Calculated properties

monoclinic Sr₄BiPI₂ (space group P2/m) / r2SCAN with spin–orbit coupling / r2SCAN gap with the coupling: 0.88 eV
hexagonal PrZnSn (space group P6₃/mmc) / r²SCAN / electrons per atom (filled shells, Sn 5p): 3.4 / band centre from the Fermi level (filled shells, Sn 5p): -2.32 eV
orthorhombic K₃AgO₂ (space group Ibam) / r2SCAN shifted to the HSE06 gap / refractive index at long wavelengths: 1.86 / electronic permittivity: 3.45 / refractive index at 589 nm: 1.93 / birefringence at long wavelengths: 0.033 / birefringence at 589 nm: 0.035 / Abbe number: 16
KW3Cl9 (space group P-31m) / r2SCAN+U / bulk over shear modulus: 1.88 / longitudinal sound speed: 2.32 km/s / transverse sound speed: 1.30 km/s / mean sound speed: 1.44 km/s / Debye temperature: 145 K / minimum lattice thermal conductivity: 0.31 W/(m K)
MgPd3Au (space group C2/c) / r²SCAN / mean Bader basin volume (Mg): 5.5 Å³ / mean Bader basin volume (Pd): 17.7 Å³ / mean Bader basin volume (Au): 19.7 Å³
tetragonal SrCa₃Sn₁₂ (space group P4/mmm) / r²SCAN / interband ε2 (0.5 eV): 196 / interband ε2 (0.75 eV): 135 / interband ε2 (1 eV): 86 / interband ε2 (1.25 eV): 47 / interband ε2 (1.5 eV): 39 / interband ε2 (2 eV): 19
tetragonal CuMgPdF₆ (space group P4₂nm) / r²SCAN / gap slope with pressure: -3.7 meV/GPa / calculated gap slope with log volume: 0.41 eV / calculated least direct gap slope with log volume: 0.13 eV / log moment slope with log volume: 0.05 / hydrostatic bulk modulus: 111 GPa
LaCu2InSi (space group P4/nmm) / r²SCAN / mean Bader basin volume (La): 21.8 Å³ / mean Bader basin volume (Cu): 16.2 Å³ / mean Bader basin volume (In): 22.4 Å³ / mean Bader basin volume (Si): 18.8 Å³